compound; system; method; change in the cell's dipole moment on adsorption (positive if its positive end points outward) [e Å]; zero-point correction to the adsorption energy [eV]; harmonic entropy of adsorption (250 °C, 1 bar) [J/(mol K)]
native copper oxide modeled as Cu₂O(100) with 5.6 bridging OH nm⁻²; tetrakis(dimethylamido)titanium adsorbed, cell footprint 1.43 nm²; r²SCAN+rVV10; 0.33; 0.02; -209